DFT results

SiF2 insertion into H3Si-F by HSE06 (PySCF) => prereactive complex binding energy 9.46 kJ/mol, insertion activation energy ΔE‡ 46.92 kJ/mol, energy of reaction -164.08 kJ/mol